Crystal  Space group  Method  Result
orthorhombic CdZn2CuTi3Si2  #38  r²SCAN  density 6.184 g/cm³; mean distance to the nearest neighbour 2.502 Å; lattice constant a 3.839 Å; lattice constant b 10.90 Å; lattice constant c 6.500 Å; mean distance from Ti to its 15 nearest neighbours 2.977 Å
triclinic ordered CuAlTe0.75Se0.25S  #1  r²SCAN  density 4.513 g/cm³; mean distance to the nearest neighbour 2.370 Å; lattice constant a 5.630 Å; lattice constant b 5.640 Å; lattice constant c 11.03 Å; mean distance from Se to its 4 nearest neighbours 2.419 Å
trigonal Bi10NbTiLa6  #162  r²SCAN  density 9.412 g/cm³; mean distance to the nearest neighbour 3.132 Å; lattice constant a 9.835 Å; lattice constant c 6.453 Å; mean distance from Ti to its 8 nearest neighbours 3.025 Å; mean distance from Nb to its 8 nearest neighbours 3.033 Å
Ba3SrCu4O6  P1  HSE06  density 4.883 g/cm³; mean distance to the nearest neighbour 1.990 Å; lattice constant a 6.923 Å; lattice constant b 6.932 Å; lattice constant c 6.883 Å; mean distance from Ba to its 3 nearest neighbours 2.559 Å
monoclinic ordered Ni3Cu2Al0.5Ga0.5  #12  GGA-PBEsol  density 8.790 g/cm³; mean distance to the nearest neighbour 2.416 Å; lattice constant a 11.71 Å; lattice constant b 4.012 Å; lattice constant c 6.798 Å; β of the conventional cell 123.7 °
MoWPt4  P6/mmm  r²SCAN  density 19.07 g/cm³; mean distance to the nearest neighbour 2.610 Å; mean distance from Mo to its 14 nearest neighbours 2.871 Å; mean distance from W to its 14 nearest neighbours 2.870 Å
Ti3NbIr4Co4  Imm2  r²SCAN  density 13.00 g/cm³; mean distance to the nearest neighbour 2.474 Å; lattice constant a 4.155 Å; lattice constant b 10.61 Å; lattice constant c 7.195 Å; mean distance from Nb to its 11 nearest neighbours 2.642 Å
HfZrTiTeSe5  Cm  r²SCAN+D3(BJ)  density 6.120 g/cm³; mean distance to the nearest neighbour 2.626 Å; lattice constant a 14.25 Å; lattice constant b 3.727 Å; lattice constant c 8.966 Å; β of the conventional cell 106.8 °
monoclinic ordered Mg0.4Zn0.6S  #5  HSE06  density 3.198 g/cm³; mean distance to the nearest neighbour 2.372 Å; lattice constant a 12.32 Å; lattice constant b 5.525 Å; lattice constant c 8.715 Å; β of the conventional cell 134.9 °
ZrNi2  I4/mmm  r²SCAN  density 8.135 g/cm³; mean distance to the nearest neighbour 2.654 Å; mean distance from Zr to its 10 nearest neighbours 2.671 Å
cubic ordered Mg0.75Cd0.25Se  #215  HSE06  density 3.854 g/cm³; mean distance to the nearest neighbour 2.589 Å; lattice constant a 6.000 Å; mean distance from Cd to its 4 nearest neighbours 2.655 Å; mean distance from Mg to its 4 nearest neighbours 2.579 Å
monoclinic Sn3Bi2LaO6Br3  #8  HSE06  density 6.833 g/cm³; mean distance to the nearest neighbour 2.451 Å; lattice constant a 12.95 Å; lattice constant b 5.586 Å; lattice constant c 10.56 Å; β of the conventional cell 127.4 °
orthorhombic NiFeB  #46  GGA-PBEsol  density 7.977 g/cm³; mean distance to the nearest neighbour 2.117 Å; lattice constant a 4.196 Å; lattice constant b 5.003 Å; lattice constant c 4.972 Å; mean distance from Fe to its 15 nearest neighbours 2.462 Å
orthorhombic NiCo5ZrSi6  #35  GGA-PBEsol  density 6.661 g/cm³; mean distance to the nearest neighbour 2.351 Å; lattice constant a 4.866 Å; lattice constant b 8.370 Å; lattice constant c 7.505 Å; mean distance from Co to its 10 nearest neighbours 2.409 Å
monoclinic CuZnSc8Se2S4  #12  r²SCAN  density 4.261 g/cm³; mean distance to the nearest neighbour 2.631 Å; lattice constant a 13.07 Å; lattice constant b 7.365 Å; lattice constant c 7.698 Å; β of the conventional cell 125.5 °
monoclinic W6S8TeSe3  #8  rev-vdW-DF2  density 8.042 g/cm³; mean distance to the nearest neighbour 2.471 Å; lattice constant a 39.86 Å; lattice constant b 3.229 Å; lattice constant c 5.585 Å; β of the conventional cell 98.03 °
monoclinic ordered ScAgTiSe2.5S1.5  #8  r²SCAN  density 4.718 g/cm³; mean distance to the nearest neighbour 2.519 Å; lattice constant a 13.25 Å; lattice constant b 7.448 Å; lattice constant c 7.837 Å; β of the conventional cell 125.7 °
Se8TeO3  C2  rev-vdW-DF2  density 4.843 g/cm³; mean distance to the nearest neighbour 2.046 Å; lattice constant a 9.092 Å; lattice constant b 8.956 Å; lattice constant c 6.807 Å; β of the conventional cell 92.89 °
monoclinic ordered In0.5Ga0.5B2As3  #8  r²SCAN  density 5.498 g/cm³; mean distance to the nearest neighbour 2.157 Å; lattice constant a 6.345 Å; lattice constant b 10.89 Å; lattice constant c 6.344 Å; β of the conventional cell 111.0 °
monoclinic ordered Ba0.5Ca1.5PdO3  #5  r²SCAN  density 5.439 g/cm³; mean distance to the nearest neighbour 2.132 Å; lattice constant a 5.266 Å; lattice constant b 12.55 Å; lattice constant c 5.273 Å; β of the conventional cell 97.03 °
rhombohedral ordered Sr1.5Ca2.5NiS6  #155  HSE06  density 3.304 g/cm³; mean distance to the nearest neighbour 2.531 Å; lattice constant a 11.15 Å; lattice constant c 13.51 Å; mean distance from Ca to its 6 nearest neighbours 2.868 Å; mean distance from Sr to its 6 nearest neighbours 2.979 Å
monoclinic Ni6Pt4CoFe3  #6  GGA-PBEsol  density 13.14 g/cm³; mean distance to the nearest neighbour 2.497 Å; lattice constant a 4.525 Å; lattice constant b 2.622 Å; lattice constant c 14.55 Å; β of the conventional cell 96.05 °
monoclinic Sn5CdTeS5  #8  r²SCAN  density 5.185 g/cm³; mean distance to the nearest neighbour 2.679 Å; lattice constant a 7.095 Å; lattice constant b 12.49 Å; lattice constant c 7.587 Å; β of the conventional cell 108.7 °
orthorhombic B4AlSb3As2  #44  r²SCAN  density 5.359 g/cm³; mean distance to the nearest neighbour 2.204 Å; lattice constant a 3.665 Å; lattice constant b 19.02 Å; lattice constant c 5.205 Å; mean distance from Sb to its 2 nearest neighbours 2.295 Å